DFT results

Task: estimate the r2SCAN molecular dynamics result for the recoil ejection of SiF2 from the surface of rearranged form of amorphous SiO2 with free OH, then modified (added HF: 5.5 per nm²) (kick along the outward normal to the group SiF2 as a whole, which has 2 Si-O bonds to the surface and whose Si lies 2.10 Å below the highest atom, 1.45 nm² cell at 0 K) (remark: not checked against measurements; a learned potential made the glass).
Answer: estimated outward kinetic energy Ek retained by SiF2O after ejection by a recoil of 19.89 eV 1.36 eV, estimated outward kinetic energy Ek retained by SiF2O after ejection by a recoil of 21.03 eV 4.08 eV and estimated outward kinetic energy Ek retained by SiF2O after ejection by a recoil of 23.51 eV 7.50 eV